1. C6H16Al2Cl4N2 in P-1, at 0.5 GPa: PET-OMAD-S+D3(BJ) (machine-learned potential) (remark: without LO-TO splitting) highest phonon wavenumber at q = 0 (without LO–TO splitting) 3051 1/cm